DFT results

Task: estimate the r2SCAN+rVV10 result for nickel tin chloride (NiSnCl6) (space group P-31c).
Answer: maximum local moment m_max 1.60 Bohr magnetons, Js 0.00 T and min(E_non-FM) − EFM -1 meV per magnetic atom

Q: What does DD-RSH-CAM with spin-orbit coupling give for Au4HgGe2S7 (space group Cc)?
A: The theoretical electronic band gap is 2.12 eV.